Computed values

Bi2ScAlO6 in R3 by GGA-PBEsol => calculated electronic band gap 2.91 eV
SrHfSe3 in P4mm by SevenNet-l3i5+D3(BJ) (machine-learned potential) => volume per atom 27.9 A^3/atom
GaAlN2 in P3m1, -3% biaxial strain in the (0001) plane by GGA-PBEsol (remark: without LO-TO splitting) => highest optical phonon frequency at Γ 852 cm⁻¹
vacancy-ordered double perovskite Cs<sub>2</sub>TeCl<sub>6</sub>, uniaxial strain ε = -1.5% along [110] by LDA => E(ε) − E(0) 0.605 meV per atom, uniaxial stress σ (positive in tension) -0.470 GPa
ordered EuS<sub>0.5</sub>Se<sub>0.5</sub> in R-3m by r²SCAN+rVV10 (remark: doubtful) => electronic density of states near the Fermi level (within about 0.2 eV) 0.562 states/eV per atom, spin polarization near the Fermi level 85.34 %
YAlN<sub>2</sub> in R-3m by GGA-PBE => calculated electronic band gap 0.33 eV
K<sub>3</sub>BiCl<sub>6</sub> in Fm-3m by r²SCAN => formation energy per atom -1.74 eV per atom
ordered Ti<sub>0.5</sub>Zr<sub>0.5</sub>N in P4/mmm, at 2 gigapascals by GGA-PBEsol => volume per atom 10.6 A^3/atom
ordered MoSSe<sub>0.5</sub>Te<sub>0.5</sub> in P3m1 by GW (G0W0@PBE) => calculated electronic band gap 0.74 eV
CaCr<sub>2</sub>O<sub>4</sub> in Pnma by PBE+U => net magnetization 0.00 μ_B/atom
MgMnSe<sub>2</sub> in Cm by PET-OMat-S+D3(BJ) (machine-learned potential) (remark: without LO-TO splitting) => highest optical phonon frequency at Γ 316 cm⁻¹
Pt3Pd in Cmmm by GGA-PBEsol => electronic density of states near the Fermi level (within about 0.2 eV) 1.828 states/eV per atom
ordered ZnS<sub>0.25</sub>Se<sub>0.25</sub>Te<sub>0.5</sub> in P3m1 by mBJ => hole eff. mass (directional harmonic avg.) 0.403 m_0
TiW<sub>2</sub>S<sub>3</sub>Se<sub>3</sub> in P3m1 by LDA => electronic density of states near the Fermi level (within about 0.2 eV) 0.353 states/eV per atom
high quartz (SiO<sub>2</sub>) by AM05 => electron effective mass m* 0.73 m_0; vs observed: SiO2 (amorphous): electron mass = 0.5 m_e (film, tunnelling effective mass, thermally grown thin oxide, Fowler-Nordheim tunnelling)
Ga<sub>6</sub>P<sub>5</sub>As in P3m1 by GGA-PBE => volume per atom 21.3 A^3/atom
1T-HfS2 in P-3m1 by LDA => electron effective mass m* 0.48 m_0
Zn2HfSnO6 in R3, +4.5% shear strain between [0001] and [11-20] by AM05 => hole eff. mass (directional harmonic avg.) 1.991 m_0
Zr3Hf3N8 in R-3m by PET-OMat-S (machine-learned potential) => C44 64.51 GPa, polycrystalline Poisson's ratio ν (Hill average) 0.338, polycrystalline longitudinal elastic wave velocity v<sub>l</sub> 6.052 km s⁻¹, transverse elastic wave velocity in the polycrystal 2.993 km s⁻¹, Debye characteristic temperature from elastic data 420.3 K
CuHg<sub>3</sub> in Fm-3m by LAK => electronic density of states near the Fermi level (within about 0.2 eV) 0.283 states/eV per atom, Fermi-surface average of v<sub>F</sub> 7.542 10⁵ m/s, E − E(Pm-3m) -12.07 meV per atom
ordered GeHf<sub>0.5</sub>Ti<sub>0.5</sub>O<sub>3</sub> in Fm-3m by LDA (remark: doubtful) => hole eff. mass (directional harmonic avg.) 1.515 m_0
Ta<sub>2</sub>NbTiC<sub>3</sub> in R3m, at 10 gigapascals by GGA-PBEsol => electronic density of states near the Fermi level (within about 0.2 eV) 0.430 states/eV per atom
NaCl-type LiH by HSE06@PBE => calculated electronic band gap 3.98 eV
ordered Sn<sub>0.4</sub>Ge<sub>0.6</sub>S in C2/m by vdW-DF (remark: doubtful) => hole eff. mass (directional harmonic avg.) 0.099 m_0